Simulation summary

crystal & symmetry & method & result \\
\hline
Sc$_7$Pd$_2$Se$_2$ & Imm2 & r²SCAN & nearest neighbours (Sc–Pd) 2.64 Å; nearest neighbours (Sc–Se) 2.77 Å \\
Cs$_2$PdNp$_3$O$_{12}$ & R$\bar{3}$m & r²SCAN & nearest neighbours (Np–O) 1.98 Å; nearest neighbours (Pd–O) 1.98 Å; nearest neighbours (Cs–O) 3.31 Å \\
basic copper phosphate (Cu$_2$(PO$_4$)(OH)) & P2$_1$/c & r²SCAN & nearest neighbours (H–O) 0.97 Å; nearest neighbours (P–O) 1.52 Å; nearest neighbours (Cu–O) 1.92 Å \\
RbTmSiSe$_4$ & P2$_1$/m & r²SCAN+rVV10 & nearest neighbours (Si–Se) 2.24 Å; nearest neighbours (Tm–Se) 2.81 Å; nearest neighbours (Rb–Se) 3.31 Å \\